First-principles data

## Mn3Co4Si (Im-3m)
DFT-r2SCAN results
magnetic moment: 1.63 μB/atom

## CsTbS2 (P63/mmc)
DFT-r2SCAN results
remark: 4f moments left out
magnetic moment: 0.00 μB/atom

## Cu2Nb8O21 (C2/m)
DFT-HSE06 results
magnetic moment: 0.00 μB/atom

## Ag2PbP2O7 (P-1)
DFT-HSE06 results
magnetic moment: 0.00 μB/atom

## Sr5Nb5O17 (Immm)
DFT-PBEsol results
magnetic moment: 0.00 μB/atom

## CaSe3 (P-421m)
DFT-r2SCAN results
magnetic moment: 0.00 μB/atom

## PrIrP (I41md)
DFT-r2SCAN results
remark: 4f moments left out
magnetic moment: 0.00 μB/atom

## KY(SeO4)2 (I-4)
DFT-r2SCAN results
magnetic moment: 0.00 μB/atom

## PtGeBi (P2/m)
DFT-r2SCAN results
magnetic moment: 0.00 μB/atom

## Mo12GeSi3 (Pmmm)
DFT-r2SCAN results
magnetic moment: 0.00 μB/atom

## AlHf3N2 (P63/mmc)
DFT-PBEsol results
magnetic moment: 0.00 μB/atom

## Th3Au4Si4 (Immm)
DFT-r2SCAN results
magnetic moment: 0.00 μB/atom

## BaAgInSn2 (I-4m2)
r2SCAN+rVV10 results
magnetic moment: 0.00 μB/atom

## NaTa2C3 (P-3m1)
DFT-r2SCAN results
magnetic moment: 0.00 μB/atom

## GaAlAsP (R3m)
DFT-HSE06 results
magnetic moment: 0.00 μB/atom

## Ca4Ti3O10 (Pbca)
r2SCAN+rVV10 results
magnetic moment: 0.00 μB/atom